First-principles data

Task: estimate the DFT-r2SCAN result for a (111) slab of TiO2 (titanium oxide) (P42/mnm, No. 136) (rutile-type, slab thickness 15.3 Å, relaxed 1×1, the two sides of the corrugated cut interlocking 0.24 Å, O outermost on each side, O atom at 0.12 Å depth below the outermost atom of one face) (remark: may depend on the slab's thickness; the clean faces are a reconstruction, which may need heat to form).
Answer: outward displacement from the ideal bulk position 0.22 Å, in-plane displacement from the bulk position 0.71 Å, Bader effective charge Q -1.06 e and shortest O-Ti interatomic distance 1.759 Å

Q: What does DFT-r2SCAN give for the (111) surface of Cu3Pt (Pm-3m) (L12 structure, 17.0 Å slab, relaxed in the 1×1 cell, cut between atomic planes 2.13 Å apart, with Cu and Pt outermost on both sides, for the Cu atom 2.10 Å below the outermost atom)?
A: The outward displacement from the ideal bulk position is 0.00 Å, the in-plane displacement from the bulk position is 0.00 Å, the Bader effective charge Q is 0.25 e and the nearest-neighbour Cu-Cu distance is 2.578 Å.

Task: estimate the DFT-r2SCAN result for a (10-10) slab of Pd2Si (palladium silicide) (P-62m, No. 189) (Fe2P-type structure, 16.8 Å slab, relaxed in the 1×1 cell, cut between atomic planes 1.49 Å apart, with Pd and Si outermost on one side and Pd on the other, on the side cut with Pd and Si outermost, for the Pd atom 0.37 Å below the outermost atom) (remark: may depend on the slab's thickness; the slab may have begun to change phase, so it may depend on the thickness).
Answer: outward displacement from the ideal bulk position -0.33 Å, in-plane displacement from the bulk position 0.11 Å, Bader effective charge Q -0.47 e and shortest Pd-Si interatomic distance 2.396 Å

Q: What does DFT-PBEsol give for the step running along the [011] direction on the (100) facet of Ni (Fm-3m, No. 225) (vicinal (5 -1 1), 6.1 Å terraces, step height 1 ML, no reconstruction, Ni site with CN = 10 for r_cut = 2.94 Å)?
A: The outward displacement from the bulk position normal to the vicinal surface is 0.07 Å, the mean signed deviation of bond lengths from their bulk values is -0.2 %, the centre of the occupied d band (εd − EF) is -1.90 eV and the magnetic moment on the atom is 0.67 μ_B.

Task: estimate the DFT-r2SCAN result for the (101) surface of BaTiO3 (P4mm) (tetragonal perovskite structure, 17.2 Å slab, relaxed in the 1×1 cell, cut between atomic planes 0.05 Å apart, with O outermost on both sides, on one of the slab's two faces, for the O atom 1.15 Å below the outermost atom) (remark: in r2SCAN the structure is unstable, or nearly so, even before it's strained; may depend on the slab's thickness).
Answer: outward displacement from the ideal bulk position -0.07 Å, in-plane displacement from the bulk position 0.06 Å, Bader effective charge Q -1.33 e and shortest O-Ti interatomic distance 2.026 Å

Q: What does DFT-PBEsol give for the close-packed step with a square microfacet (A-step) on the Ti termination of the (111) surface of TiN (titanium nitride) (Fm-3m, No. 225) (unreconstructed, one layer high, from the vicinal (223) surface with terraces 12.0 Å wide, second lowest-energy edge termination in PBEsol at midway chemical potentials, whose least coordinated atom is Ti with 3 neighbours, with 0.33 more N atoms per period than the crystal and its terraces would have, mean over the Ti atoms with 3 neighbours within 2.53 Å)?
A: The outward displacement from the bulk position normal to the vicinal surface is -0.12 Å, the mean signed deviation of bond lengths from their bulk values is -4.2 % and the centre of the occupied d band (εd − EF) is -2.56 eV.

Q: What does DFT-r2SCAN give for a (110) slab of V-Al compound VAl3 (I4/mmm, No. 139) (relaxed 1×1 D0_22 slab (15.9 Å thick, cut at a 1.32 Å layer gap, Al termination opposite an V+Al termination), V+Al-terminated face, Al atom 1.40 Å below the outermost atom) (remark: r2SCAN probably overstates the clean faces' magnetism)?
A: The outward displacement from the ideal bulk position is 0.08 Å, the in-plane displacement from the bulk position is 0.00 Å, the Bader effective charge Q is -0.03 e, the nearest-neighbour Al-Al distance is 2.646 Å and the magnetic moment on the atom is 0.03 μ_B.

Q: What does DFT-PBEsol give for the densely packed, square-faceted A step on the (111) facet of Pt (Fm-3m, No. 225) (vicinal (223), 11.2 Å terraces, step height 1 ML, no reconstruction, Pt site with CN = 10 for r_cut = 3.32 Å)?
A: The outward displacement from the bulk position normal to the vicinal surface is 0.18 Å, the mean signed deviation of bond lengths from their bulk values is 0.9 % and the centre of the occupied d band (εd − EF) is -2.78 eV.